Compound, Functional, E_f [eV per atom]
L12 NbRh3, vdW-DF3-opt2, -0.54
D022 niobium trialuminide, MS2, -0.44